First-principles data

compound; space group; system; method; remark; result
amorphous InGaZnO4 (cooled at 270 K/ps); -; "O atom (bonded to 3 Ga; to 1 In and 3 Ga without the defect; 3.61 Å from the defect) at interstitial H (charge -1; as a hydroxyl; nearest metals Ga at 2.5 Å, Ga at 2.6 Å, Zn at 2.6 Å, In at 2.7 Å and Ga at 2.8 Å)"; r2SCAN meta-GGA; "such values missed their lab check; a learned potential made the glass; it may ionize in a larger cell; metals trap two of the electrons, and in HSE06 such forms are almost never as stable as charge +1; includes a lasting rearrangement of the glass"; "quadrupole coupling C_Q of ¹⁷O 3.27 MHz; field-gradient asymmetry η 0.03"
SiO2 glass; -; reaction Si-O + NH3 → Si-NH2 + H-O of one molecule with one Si-O bond, for one representative 1.61 Å Si–O bond, attacked Si coordinated by 4 O, leaving O by 2 Si, Si–O–Si angle 158°; transition-state theory on r2SCAN+rVV10; "not checked against measurements; a learned potential made the glass; other bonds change too; includes the molecule's move from another atom, where it may react more easily; no tunnelling or back reaction"; "log10 of the prefactor in s⁻¹ (including the zero-point term, 25 °C) 14.9; log10 of the rate constant in s⁻¹ (once the molecule is beside the bond, 400 °C) -3.8; log10 of the prefactor in s⁻¹ (including the zero-point term, 400 °C) 13.7; log10 of the rate constant in s⁻¹ (once the molecule is beside the bond, 900 °C) 3.4; log10 of the prefactor in s⁻¹ (including the zero-point term, 900 °C) 13.4"
aniline adsorbed on hydroxylated monoclinic HfO2(-111), with 2.3 terminal OH and 2.3 bridging OH per nm²; -; coverage 0.76 per nm², intact; ωB97M-V//r2SCAN+rVV10; not checked against measurements; adsorption energy (negative if bound) -1.82 eV
H atom adsorbed on Mo(110) at an O precoverage of 6.2 nm⁻²; -; simulation cell of 1.12 nm² in the surface plane; r2SCAN+rVV10//rev-vdW-DF2; the same calculation in rev-vdW-DF2 missed its lab check on clean surfaces; "formation energy (against H2(g)) -0.63 eV; change in adsorption energy from the clean surface (positive if weaker) 0.19 eV"
cyclo-C(CHCH2)CHCHCHCHCH adsorbed on Ru(0001); -; -; rev-vdW-DF2; -; "zero-point energy change on adsorption -0.08 eV; net Bader charge on the adsorbate -0.61 e; work function change on adsorption (one adsorbate per 1.02 nm²) -1.22 eV; highest harmonic wavenumber of the adsorbate 3067 cm-1"
diamond cubic Si; Fd-3m; B on Si's site next to interstitial Mn, charge +1, spin 5/2, about C3v symmetry, nucleus: Si with 4 Si at 2.35 to 2.36 Å, 4.64 Å from the atom with the most spin, mean of 3 alike; HSE06 hybrid DFT; -; "net spin on the atom (in its Voronoi cell) 0.008 electrons; net s spin on the atom (in its PAW sphere) 0.001 electrons; net p spin on the atom (in its PAW sphere) 0.002 electrons"